## Mg4LaY (F-43m)
WC results
formation energy: -0.10 eV/atom

## YBiO2I2 (P4mm)
HSE06+D3(BJ) results
calculated smallest direct gap: 3.189 eV
hole mass (harmonic mean over directions): 0.598 m_e
shear modulus (Hill average): 28.97 GPa
Young's modulus (Hill average): 70.86 GPa
elastic constant C11: 130.9 GPa
elastic constant C12: 40.11 GPa

## γ-molybdenum monocarbide, (10-10) biaxial strain, ε = +1%
LDA results
volume: 10.2 Å³/atom

## Pd3Se2 (R32), under 7.5 GPa pressure
HSE results
lowest optical phonon at the zone centre (negative if imaginary): 126.1 cm⁻¹